Within PBE, tetragonal SrMnSi2 (space group I4/mmm, No. 139) is found to have a lattice constant a of 3.843 Å, a lattice constant c of 23.11 Å, a density of 3.868 g/cm³, a mean distance to the nearest neighbour of 2.658 Å, a shortest distance from Sr to its first shell of neighbours of 3.224 Å and a longest distance from Sr to its first shell of neighbours of 3.843 Å.